Compound; expt.; Theory; Result
inyoite (CaB3O3(OH)5·4H2O); -; LDA; "second-order elastic constant C33 79.3 GPa; second-order elastic constant C44 30.5 GPa; second-order elastic constant C66 22.6 GPa"
zinc-blende CuI; bulk modulus 35.5 GPa; vdW-DF3-opt2; bulk elastic modulus 44 GPa